## monoclinic Mo3S4Se2 (Cm, no. 8), (001) plane strained biaxially by +3%, remaining dimensions unchanged
r2SCAN+rVV10 results
calculated band gap: 0.88 eV